{"formula": "rhombohedral F3 Ni1", "sg": "No. 148", "case": "at 600 K", "xc": "r2SCAN+U", "frequency ω at which the normalized cumulative κ_L reaches 50% [cm⁻¹]": 74, "frequency ω at which the normalized cumulative κ_L reaches 90% [cm⁻¹]": 136}